DFT results

## FrF2 in I4/mmm
r2SCAN shifted to the HSE06 gap results
calculated optical absorption onset relative to E_g: 0.00 eV
optical absorption edge at 10 μm⁻¹ (direct transitions only): 4.30 eV
coefficient of direct absorption for 589 nm light: 0.00 per μm
ideal PCE at 0.5 μm absorber thickness (direct transitions only): 0.0 %

## NaAlI4 in Pnma
r2SCAN+rVV10 results
m*_DOS (electrons): 2.9 m_e
CB effective density of states at 300 K: 1.3e+20 cm^-3
energy offset of the second conduction band from the first: 0.00 eV
hole mass: 2.2 m_e
m_dh*: 2.4 m_e
effective density of states at the valence band edge at 300 K: 9.5e+19 cm^-3

## Ni2BaSb2 in I4/mmm
DFT-r2SCAN results
5p orbital population per Sb atom (occupied states): 4.0
normalized first moment of the occupied Sb 5p projected density of states about E_F: -3.35 eV

## Ga9MgSc2 in P4/mmm
DFT-r2SCAN results
imaginary part of the interband dielectric function at 3 eV: 13
imaginary part of the interband dielectric function at 5 eV: 6.3

## RbBrCl2 in R-3m
r2SCAN+rVV10 results
band gap pressure coefficient: -42.5 meV/GPa
calculated change in band gap per unit volumetric strain: 0.73 eV
calculated logarithmic volume derivative of the minimum direct bandgap: 0.30 eV
bulk modulus (K): 17.1 GPa

## SnAu3Ca2 in Pmm2
DFT-r2SCAN results
wavelength at the reflectance minimum: 530 nm
dip reflectivity R_dip: 47 %

## Au2Ag3Sr8 in Cmmm
DFT-r2SCAN results
cell volume per atom: 35.3 Å³ per atom

## AlTaTiC in P-6m2
DFT-r2SCAN results
N(E_F) with SOC: 0.34 per eV per atom
E_coh (SOC): 6.58 eV atom⁻¹